Calculated properties

crystal  symmetry  system  theory  result
WVS2Se2  P-6m2  -  HSE06+D3(BJ)  electronic density of states near the Fermi level (within about 0.2 eV) 0.091 states/eV per atom; spin polarisation of the electronic states near the Fermi level 41.53 %; largest atomic spin magnetic moment 1.103 μB
A7 P  R$\bar{3}$m  +1% uniaxial deformation along [1$\bar{1}$00], cell otherwise fixed  r²SCAN+D3(BJ)  electronic density of states near the Fermi level (within about 0.2 eV) 0.134 states/eV per atom; strain energy 0.765 meV/atom; longitudinal stress in uniaxial tension (+) or compression (−) 1.803 GPa